Simulation summary

| compound | symmetry | case | theory | remark | energy of substitution [eV] |
|---|---|---|---|---|---|
| Na3AgIn2 | Fd-3m | Cd substituting for Ag, 1-in-4 replacement | PET-OMat-S (machine-learned potential) | - | 0.1 |
| TaTiCN | P4/mmm | Zr substituting for Ti, 1-in-8 replacement | PET-OMAD-S (machine-learned potential) | - | 0.3 |
| Cd2AsP3 | C2 | Ga substituting for Cd, 1-in-8 replacement | DFT (LDA) | doubtful: it includes the strain energy of another functional's geometry | 0.3 |
| GaAlO3 | Cm | Ti substituting for Ga (4-fold site), 1-in-6 replacement | DFT-PBEsol | - | -1.2 |
| In3GaAl2N6 | P3m1 | Sc substituting for In (site 3 of 3), 1-in-9 replacement | PET-OMat-S (machine-learned potential) | - | -3.5 |
| Hf3Zr2N5 | C2/m | C substituting for N (next to 6 Hf), 1-in-15 replacement | DFT-r2SCAN | doubtful: it includes the strain energy of another functional's geometry | 1.0 |
| cubic ReO3 | - | vanadium substituting for Re, 1-in-8 replacement | r2SCAN+rVV10 | doubtful: it includes the strain energy of another functional's geometry | -2.0 |
| WC-type NbN | - | P substituting for N, -0.5% (0001) epitaxial strain, dopant fraction 1/27 | PW91 | doubtful: it includes the strain energy of another functional's geometry | 3.5 |
| Ti6C5N | C2/m | O substituting for C (site 1 of 3), 1-in-15 replacement | DFT (LDA) | - | -4.6 |
| Co2FeSi | Fm-3m | Ru substituting for Fe, 1-in-8 replacement | MACE-MPA-0 (machine-learned potential) | - | 1.6 |
| ScIn3O6 | R3 | Cd substituting for In (site 3 of 3), 1-in-12 replacement | PET-OMat-S (machine-learned potential) | - | 2.1 |
| Cd2SeTe | R3m | S substituting for Se, 1 in 7 | DFT-r2SCAN | - | 0.0 |
| Zr2Ta5C7 | C2/m | B substituting for C (site 3 of 4), 1-in-21 replacement | r2SCAN+D3(BJ) | doubtful: it includes the strain energy of another functional's geometry | 0.0 |
| HfZrSnSe6 | P3m1 | Te substituting for Se (site 6 of 6), 1-in-24 replacement | vdW-DF-cx | doubtful: it includes the strain energy of another functional's geometry | 0.8 |
| w-BN | P63mc | O substituting for N, 1-in-18 replacement | DFT-PBE | - | 3.1 |
| TiNbAl6 | C2/m | Ga substituting for Al (next to 8 Al, 1 Nb and 3 Ti), 1-in-18 replacement | DFT-r2SCAN | - | 0.1 |
| cubic Si3N4 | - | Al substituting for Si (6-fold site), 1-in-12 replacement | DFT (LDA) | doubtful: it includes the strain energy of another functional's geometry | 1.5 |
| CrSiTe3 | R-3 | Al substituting for Si, 1-in-6 replacement | DFT (LDA) | doubtful: it includes the strain energy of another functional's geometry | -0.1 |
| Lu2CoAl8 | Cmmm | La substituting for Lu, 1-in-6 replacement | DFT-PBE | doubtful: it includes the strain energy of another functional's geometry | 0.8 |
| Zr6CN3 | R3 | S substituting for N (site 1 of 3), 1-in-9 replacement | DFT (LDA) | doubtful: it includes the strain energy of another functional's geometry | 1.2 |
| NaSn2 | C2/m | In substituting for Sn (site 2 of 5), 1-in-16 replacement | MACE-MPA-0 (machine-learned potential) | - | 0.1 |
| BaZrAg2Sb4 | P4mm | Hf substituting for Zr, 1-in-4 replacement | DFT-PBEsol | doubtful: it includes the strain energy of another functional's geometry | 0.6 |
| Ti2SiGe | C2/m | Ga substituting for Si, 1-in-7 replacement | DFT-r2SCAN | - | 0.0 |
| NbSi3C4 | P3m1 | V substituting for Nb, 1 in 4 | DFT-PBEsol | - | -0.4 |